Calculated properties

crystal, method, remark, result
"cubic HfO2(110)/PbSe(110), fit 2", r²SCAN+rVV10, -, interfacial work of separation 0.841 J/m²; minimum distance across the interface d_min 2.25 Å; interface dipole -0.942 eV
Ir(110)/trigonal La2O3(0001), r²SCAN+rVV10, this method failed a lab check: work of separation, interfacial work of separation 1.76 J/m²
rhombohedral Ga2O3(10-11)/YN(100), r²SCAN+rVV10, -, interfacial work of separation 1.81 J/m²; minimum distance across the interface d_min 1.97 Å; interface dipole 2.76 eV
"CdCN2(01-12)/ZnGa2S4(100), fit 2", r²SCAN+rVV10, -, interfacial work of separation 0.214 J/m²; minimum distance across the interface d_min 2.88 Å; interface dipole 0.394 eV
AgAlO2(10-10)/CuGaSe2(101), r²SCAN+rVV10, -, interfacial work of separation 0.650 J/m²; minimum distance across the interface d_min 1.90 Å; interface dipole -0.828 eV
"Fd-3m Lu2Ti2O7(110) on Fm-3m RbI(110), fit 2", r²SCAN+rVV10, -, interfacial work of separation 0.472 J/m²; minimum distance across the interface d_min 2.81 Å; interface dipole 0.0831 eV
PaN(100)/Cu(100), r²SCAN+rVV10, -, interfacial work of separation 2.44 J/m²; minimum distance across the interface d_min 3.06 Å; work function of the film minus that of the substrate -2.01 eV
Pt(100)/CuGaO2(01-12), r²SCAN+rVV10, this method failed a lab check: work of separation, interfacial work of separation 1.78 J/m²